Simulation summary

At the HISS level, a Ga vacancy near the SiO$_{2}$/GaN(1$\bar{1}$00) interface (depth 6.3 Å in GaN from interface 1, 4 N nearest neighbours) (remark: one site in one model; a metastable level in HSE06; the defect moves or rebonds away from this site; the same calculation in HSE06 missed its lab check) shows an energy of the +3/+2 transition level relative to the valence-band edge of GaN of 1.33 eV.

According to TASK, the N_O centre near the interface of Al$_{2}$O$_{3}$-capped GaN(0001) (Ga-face (0001) GaN/amorphous Al$_{2}$O$_{3}$ interface 1, 1.1 Å on the a-Al$_{2}$O$_{3}$ side, bonded to 2 Al + 1 Ga) (remark: one site in one model; one charge is only metastable; includes a wider rearrangement of the stack; not converged with the cell's size; the same calculation in HSE06 missed its lab check) has an energy of the +5/+4 transition level relative to the valence-band edge of GaN of -1.54 eV.

At the r²SCAN level, interstitial hydrogen close to the interface between pseudomorphic Al$_{0.5}$Ga$_{0.5}$N and GaN(0001) (2.4 Å into the Al0.5Ga0.5N from interface 1, the Ga face, (0001), of GaN against Al0.5Ga0.5N, bonded to 1 N at charge +1, bonded to 1 Al + 2 Ga at charge -1) (remark: one site in one model; the same calculation in HSE06 missed its lab check) shows an energy of the +1/-1 transition level relative to the valence-band edge of GaN of 2.10 eV.

At the HSE level, Si on Ga's site with added H near the interface of Si3N4 on the polar faces of GaN (5.9 Å into the GaN from interface 1, the Ga face, (0001), of GaN against Si3N4) (remark: one site in one model; the passivant doesn't stay bonded at the defect; this method missed its lab check) shows an energy of the +2/0 transition level relative to the valence-band edge of GaN of 2.43 eV.

At the r²SCAN level, a Ga vacancy near the interface of Al2SiO5 on GaN(0001) (0.8 Å into the GaN from interface 1, the Ga face, (0001), of GaN against Al2SiO5, at a site bonded to 3 N + 1 O) (remark: one site in one model; a metastable level in HSE06; a broken-symmetry spin state; the same calculation in HSE06 missed its lab check) shows an energy of the +1/0 transition level relative to the valence-band edge of GaN of 0.51 eV and an energy of the 0/-1 transition level relative to the valence-band edge of GaN of 0.72 eV.

According to TASK, a Ga vacancy near the HfO$_{2}$/GaN(0001) interface (6.1 Å into the GaN from interface 1 (Ga-face (0001) GaN against HfO$_{2}$), site bonded to 4 N) (remark: one site in one model; a metastable level in HSE06; a broken-symmetry spin state; the same calculation in HSE06 missed its lab check) has an energy of the +1/0 transition level relative to the valence-band edge of GaN of 0.07 eV.